compound & case & functional & remark & result \\
\hline
an isolated pair of neutral Pt and Bi atoms & lowest electronic state found, classical scattering by the repulsive part of the potential, by centre-of-mass energy & scalar-relativistic Hartree-Fock & not checked against measurements & momentum transfer cross-section σmt at a collision energy of 100 eV 6.24 Å²; momentum transfer cross-section σmt at a collision energy of 300 eV 4.17 Å²; momentum transfer cross-section σmt at a collision energy of 1000 eV 2.45 Å²; momentum transfer cross-section σmt at a collision energy of 3000 eV 1.41 Å² \\
an isolated pair of neutral Ca and Os atoms & lowest electronic state found, classical scattering by the repulsive part of the potential, by centre-of-mass energy & scalar-relativistic ωB97M-V & not checked against measurements & momentum transfer cross-section σmt at a collision energy of 100 eV 4.08 Å²; momentum transfer cross-section σmt at a collision energy of 300 eV 2.63 Å²; momentum transfer cross-section σmt at a collision energy of 1000 eV 1.48 Å²; momentum transfer cross-section σmt at a collision energy of 3000 eV 0.781 Å² \\
isolated neutral S–Au atom pair & lowest electronic state found, classical scattering by the repulsive part of the potential, by centre-of-mass energy & scalar-relativistic PBE0 & not checked against measurements & momentum transfer cross-section σmt at a collision energy of 100 eV 4.07 Å²; momentum transfer cross-section σmt at a collision energy of 300 eV 2.60 Å²; momentum transfer cross-section σmt at a collision energy of 1000 eV 1.42 Å²; momentum transfer cross-section σmt at a collision energy of 3000 eV 0.722 Å² \\
isolated neutral O–As atom pair & lowest electronic state found, classical scattering by the repulsive part of the potential, by centre-of-mass energy & scalar-relativistic PBE0 & not checked against measurements & momentum transfer cross-section σmt at a collision energy of 100 eV 2.46 Å²; momentum transfer cross-section σmt at a collision energy of 300 eV 1.46 Å²; momentum transfer cross-section σmt at a collision energy of 1000 eV 0.679 Å²; momentum transfer cross-section σmt at a collision energy of 3000 eV 0.304 Å² \\
an isolated pair of neutral Mg and Pb atoms & lowest electronic state found, classical scattering by the repulsive part of the potential, by centre-of-mass energy & scalar-relativistic MP2 & not checked against measurements & momentum transfer cross-section σmt at a collision energy of 100 eV 4.12 Å² \\
isolated neutral K–Pb atom pair & lowest electronic state found, classical scattering by the repulsive part of the potential, by centre-of-mass energy & scalar-relativistic ωB97M-V & not checked against measurements & momentum transfer cross-section σmt at a collision energy of 100 eV 5.04 Å²; momentum transfer cross-section σmt at a collision energy of 300 eV 3.01 Å²; momentum transfer cross-section σmt at a collision energy of 1000 eV 1.60 Å²; momentum transfer cross-section σmt at a collision energy of 3000 eV 0.823 Å² \\
an isolated pair of neutral Ni and Cu atoms & lowest electronic state found, classical scattering by the repulsive part of the potential, by centre-of-mass energy & scalar-relativistic r2SCAN & not checked against measurements & momentum transfer cross-section σmt at a collision energy of 100 eV 3.35 Å²; momentum transfer cross-section σmt at a collision energy of 300 eV 2.11 Å²; momentum transfer cross-section σmt at a collision energy of 1000 eV 1.11 Å²; momentum transfer cross-section σmt at a collision energy of 3000 eV 0.580 Å² \\
isolated neutral In–Sb atom pair & lowest electronic state found, classical scattering by the repulsive part of the potential, by centre-of-mass energy & scalar-relativistic MP2 & not checked against measurements & momentum transfer cross-section σmt at a collision energy of 100 eV 5.42 Å² \\
isolated neutral Al–Ta atom pair & lowest electronic state found, classical scattering by the repulsive part of the potential, by centre-of-mass energy & scalar-relativistic LDA & not checked against measurements & momentum transfer cross-section σmt at a collision energy of 100 eV 3.85 Å²; momentum transfer cross-section σmt at a collision energy of 300 eV 2.32 Å²; momentum transfer cross-section σmt at a collision energy of 1000 eV 1.18 Å²; momentum transfer cross-section σmt at a collision energy of 3000 eV 0.601 Å² \\
isolated neutral Tc–W atom pair & lowest electronic state found, classical scattering by the repulsive part of the potential, by centre-of-mass energy & scalar-relativistic r2SCAN & not checked against measurements & momentum transfer cross-section σmt at a collision energy of 100 eV 4.63 Å²; momentum transfer cross-section σmt at a collision energy of 300 eV 3.19 Å²; momentum transfer cross-section σmt at a collision energy of 1000 eV 1.92 Å²; momentum transfer cross-section σmt at a collision energy of 3000 eV 1.08 Å² \\
an isolated pair of neutral Al and W atoms & lowest electronic state found, classical scattering by the repulsive part of the potential, by centre-of-mass energy & scalar-relativistic LDA & not checked against measurements & momentum transfer cross-section σmt at a collision energy of 100 eV 3.84 Å²; momentum transfer cross-section σmt at a collision energy of 300 eV 2.33 Å²; momentum transfer cross-section σmt at a collision energy of 1000 eV 1.20 Å²; momentum transfer cross-section σmt at a collision energy of 3000 eV 0.608 Å² \\
neutral Pt atom interacting with a second neutral Pt atom in vacuum & lowest electronic state found, classical scattering by the repulsive part of the potential, by centre-of-mass energy & scalar-relativistic PBE0 & not checked against measurements & momentum transfer cross-section σmt at a collision energy of 100 eV 5.56 Å²; momentum transfer cross-section σmt at a collision energy of 300 eV 3.76 Å²; momentum transfer cross-section σmt at a collision energy of 1000 eV 2.27 Å²; momentum transfer cross-section σmt at a collision energy of 3000 eV 1.34 Å² \\